DFT results

Sn$_{2}$Mo$_{3}$Ti (space group P4/mbm) / r2SCAN / net magnetization: 0.00 μB per atom
Mg4(BH4)(BO3)2F (space group C2) / r2SCAN+rVV10 / net magnetization: 0.00 μB per atom
Ag$_{4}$Rb$_{4}$BrF$_{15}$ (space group Cm) / r2SCAN / net magnetization: 0.00 μB per atom
Ge$_{3}$MoN$_{3}$ (space group P2$_{1}$/c) / r2SCAN / net magnetization: 0.00 μB per atom